Computed values

LDA gives the (100) CuBiS$_2$ surface (space group No. 43) (9.5 Å slab) an ionization potential of 4.76 eV.